First-principles data

Q: What does r2SCAN+rVV10 give for Al2Na7Sb5 (P2_1/m)?
A: The volume per atom is 27 Å³ per atom.

Task: estimate the r2SCAN meta-GGA result for Sc4Zr5 (I4/mmm).
Answer: shear elastic modulus 32.4 GPa, elastic modulus 84.3 GPa, Poisson ratio 0.30, theoretical density 4.92 g/cc, bulk modulus of elasticity 70.3 GPa and universal elastic anisotropy index 1.3